Within DFT (PBEsol), the (110) surface of Pt3Si [C2/m] (4.5 Å film) is found to have a work function of 5.48 eV. A neutral F vacancy (site 3 of 6) in a sheet of ZnBi2F12 (30-atom cell) was studied in BEEF-vdW (remark: doubtful), where its cell spin magnetic moment equals 0.500 μB and its maximum site-projected spin moment equals 0.098 μB. Within HSE06 hybrid DFT, GaAlBN3 [Cc] is found to have a cell length a of 8.831 Å, a cell length b of 5.112 Å and a c lattice constant of 5.564 Å. MoGeSi [P4/nmm] was studied in PBEsol+DMFT, where its largest long-lived d-shell local moment in the paramagnetic state equals 0.052 μB, its largest instantaneous d-electron local moment equals 1.700 μB and its quasiparticle mass renormalisation equals 1.075. A neutral Nb vacancy in NbCoTe2 [P3m1] (36-atom cell, from the pure elements) was studied in vdW-DF2 (remark: doubtful: it includes the strain energy of another functional's geometry), where its formation energy E_f equals 1.89 eV. The (100) surface of MgZnSe2 [Pmn21] (10.2 Å film) was studied in r2SCAN meta-GGA, where its E_vac − E_VBM equals 6.20 eV. Within Stillinger-Weber (force field), Cd4ZnS5 [I-4] is found to have a bulk modulus K of 63 GPa. The (100) surface of La₂Pd₂Te (lanthanum palladium telluride) [P4/mbm, No. 127] (7.8 Å thin film) was studied in mBEEF, where its work function equals 2.67 eV.